Pb4HgSeTe4 (No. 160)
functional: DFT-PBE
mh* (harmonic average over directions): 0.517 m0

Sr2TiPbO6 (No. 123)
functional: DFT (LDA)
remark: doubtful
mh* (harmonic average over directions): 0.917 m0

Sr2TiSnO6 (I4/m)
functional: WC
remark: doubtful
mh* (harmonic average over directions): 1.778 m0

ordered GeSe0.75S0.25 (No. 36)
functional: DFT (r2SCAN)
mh* (harmonic average over directions): 0.383 m0